Calculated properties

| Formula | Space group | System | Method | Largest on-site spin moment [μB] |
|---|---|---|---|---|
| tetragonal Rb3FeO4 | I4/mmm | - | DFT-PBEsol | 2.893 |
| ZrTiVS6 | Cm | on the lattice of ZrTiVSe6 | r2SCAN+D3(BJ) | 1.091 |